DFT results

Mg5Rh4Bi (P4/mmm, No. 123) / DFT (r2SCAN) / states at the Fermi level 0.39 per eV per atom
HfNi3Pt4 (I4/mmm, No. 139) / DFT (r2SCAN) / colour CIELAB (L*) 79 / colour CIELAB (a*) 0.00 / colour CIELAB (b*) -2 / colour CIELAB (C*) 2
LaPdAuGa2 (P4/nmm, No. 129) / DFT (r2SCAN) / quadrupole coupling size (Pd) 87.2 MHz / highest NQR line (Pd) 26.2 MHz
Mn3SiC (Cmcm) / DFT (r2SCAN) / elastic constant (C11) 255 GPa / elastic constant (C12) 162 GPa / elastic constant (C13) 146 GPa / elastic constant (C22) 240 GPa / elastic constant (C23) 127 GPa / elastic constant (C33) 321 GPa
CaTi2Bi2O (P4/mmm, No. 123) / DFT (r2SCAN) / quadrupole coupling size (Ti) 47.6 MHz / highest NQR line (Ti) 10.1 MHz / field gradient Vzz (Bi) -10.3 ×10²¹ V/m² / field gradient's asymmetry (Bi) 0.83 / quadrupole coupling size (Bi) 105 MHz / highest NQR line (Bi) 16.5 MHz
ScHf3N (Pmn21) / DFT (r2SCAN) / permittivity at 633 nm (ε1) 0.80 / permittivity at 633 nm (ε2) 17
YAgAu2Ga2 (P-3m1) / DFT (r2SCAN) / states at the Fermi level per eV per atom of its element (Y 4d) 0.88 / states at the Fermi level per eV per atom of its element (Ag 4d) 0.073 / states at the Fermi level per eV per atom of its element (Au 5d) 0.12 / states at the Fermi level per eV per atom of its element (Ga 4s) 0.044 / states at the Fermi level per eV per atom of its element (Ga 4p) 0.53
Fr2HgCl4 (I4/mmm) / r²SCAN+rVV10 / formation energy -1.71 eV per atom
NbCoNiPt (Pmmm, No. 47) / DFT (r2SCAN) / formation energy -0.33 eV per atom
Zr2CoCu (Amm2, No. 38) / DFT (r2SCAN) / plasma frequency 2.61 eV / rms Fermi velocity 2.80 ×10⁵ m/s / resistivity times mean free path 21.8 ×10⁻¹⁶ Ω m² / lowest plasma frequency 2.35 eV / highest plasma frequency 2.76 eV / resistivity times mean free path along best axis 19.9 ×10⁻¹⁶ Ω m²
Mg4PdAg (F-43m, No. 216) / DFT (r2SCAN) / interband ε2 (0.5 eV) 96 / interband ε2 (0.75 eV) 48 / interband ε2 (1 eV) 34 / interband ε2 (1.25 eV) 33 / interband ε2 (1.5 eV) 25 / interband ε2 (2 eV) 16
Pd6ZnAl (P4/mmm, No. 123) / DFT (r2SCAN) / resistivity times mean free path along worst axis 9.08 ×10⁻¹⁶ Ω m²